Simulation summary

Q: What does DFT-PBE give for Ni2InAs [Pmn21]?
A: The DOS within ~0.2 eV of EF is 0.321 states/eV per atom.

Q: What does DFT-PBE give for cubic PbZrO3 (lead zirconate) [No. 221] (pressurized to 5 GPa)?
A: The minimum optical phonon frequency ω_min at the Γ point (imaginary modes negative) is -129.8 cm⁻¹.

Q: What does rev-vdW-DF2 give for trigonal ordered MoSe0.5Te1.5 [No. 156] (+1.5% equibiaxial strain in (0001))?
A: The computed smallest direct gap is 0.724 eV.

Q: What does RPBE give for Ga2BP3 [Imm2] (+3% biaxial strain in the (001) plane)?
A: The CBM effective mass is 0.34 m0.

Q: What does revPBE give for hexagonal La2MoN2O2 [No. 187] (pressurized to 10 GPa) (remark: doubtful)?
A: The DOS within ~0.2 eV of EF is 0.244 states/eV per atom, the spin polarisation in the vicinity of the Fermi level is -40.13 % and the largest on-site spin moment is 0.916 μ_B.

Task: estimate the SevenNet-l3i5 (machine-learned potential) result for Ru2CoNi [P2/m].
Answer: cell volume per atom 12.6 Å³ per atom

Task: estimate the rSCAN result for cubic LaAlO3 [Pm-3m] (+2.4% biaxial strain in the (111) plane).
Answer: CBM effective mass 0.57 m0

Task: estimate the DFT-PBEsol result for rhombohedral MgGeTi2O6 [No. 146].
Answer: CBM effective mass 2.23 m0

Task: estimate the MACE-MPA-0 (machine-learned potential) result for tetragonal Fe2Au3Ni3 [No. 115].
Answer: incompressibility 162 GPa

Q: What does PBE+D3(BJ) give for In6Ga2Se5S3 [P3m1]?
A: The a-axis lattice constant is 3.908 angstrom, the c-axis length is 32.49 angstrom, the ρ is 5.098 g cm⁻³, the nearest-neighbor distance averaged over all atoms is 2.569 angstrom, the minimum distance from Ga to its nearest neighbors is 2.521 angstrom and the maximum distance from Ga to its first-shell neighbors is 2.630 angstrom.

Task: estimate the DFT (LDA) result for tetragonal ordered GaP0.5Sb0.5 [No. 115].
Answer: E_form -0.22 eV/atom

Task: estimate the DFT-PBEsol result for monoclinic Ga5AlP6 [No. 8] (+4.5% equibiaxial strain in (001)).
Answer: cell volume per atom 21.3 Å³ per atom

Task: estimate the rev-vdW-DF2 result for hexagonal boron nitride (-2.4% strain along [11-20], no Poisson relaxation) (remark: doubtful).
Answer: reciprocal of the direction-averaged inverse hole effective mass 0.935 m0

Task: estimate the DFT-PBE result for Cu2ZnSnSe4 [Pmm2].
Answer: energy relative to the ordered I-42m structure 23.26 meV/atom

Task: estimate the DFT-PBEsol result for half-Heusler ScAuSn [F-43m].
Answer: longitudinal acoustic velocity (polycrystalline average) 4.275 km s⁻¹, transverse elastic wave velocity in the polycrystal 2.275 km s⁻¹ and ΘD (elastic) 269.8 K

Task: estimate the DFT-PBE result for In2Ga2SeTe3 [Fmm2] (+3% biaxial strain in the (100) plane).
Answer: CBM effective mass 0.18 m0

Task: estimate the DFT (LDA) result for orthorhombic AlBN2 [No. 26] (+3% strain along [100], no Poisson relaxation) (remark: doubtful).
Answer: reciprocal of the direction-averaged inverse hole effective mass 1.075 m0

Q: What does PET-OMat-S (machine-learned potential) give for trigonal ordered In0.5Ga0.5N [No. 156] (+2% equibiaxial strain in (0001)) (remark: without LO-TO splitting)?
A: The highest optical phonon frequency at Γ is 600 cm⁻¹.

Q: What does DFT-PBE give for tetragonal Li2ZnSnS4 [No. 121] (uniaxial strain ∥ [100]: -1.5%)?
A: The strain energy per atom is 0.443 meV/atom and the σ_uniaxial (tensile > 0) is -0.400 GPa.

Task: estimate the WC result for CoWP [Pnma] (+2.4% shear strain between [010] and [001]).
Answer: DOS within ~0.4 eV of EF 0.627 states/eV per atom, strain energy per atom 2.650 meV/atom and stress in shear 2.919 GPa

Q: What does MS2 give for orthorhombic Au2O3 (gold(III) oxide) [No. 43]?
A: The computed energy gap is 1.36 eV.

Experimentally, C (diamond, Fd-3m) has a band gap of 5.5 eV (300 K).
Q: What does hybrid DFT (HSE06) give for bct C [I4/mmm]?
A: The computed energy gap is 3.48 eV.

Task: estimate the AM05 result for hcp Cd [P63/mmc] (+2% biaxial strain in the (0001) plane).
Answer: DOS within ~0.2 eV of EF 0.289 states/eV per atom

Q: What does DFT (LDA) give for Hg6SSe4Te [P3m1]?
A: The computed energy gap is 0.00 eV.